{"compound": "wurtzite GaN", "space_group": "P63mc", "system": "Na-for-Ga substitution, charge -1, spin 1/2, about Cs symmetry, nucleus: Ga with 4 N at 1.94 to 1.96 Å, 3.44 Å from the atom with the most spin, mean of 2 alike", "method": "DD-PBE0 on HSE06 geometries", "CQ(⁶⁹Ga) [MHz]": 4.10, "net spin within the atom's Voronoi cell [electrons]": -0.001}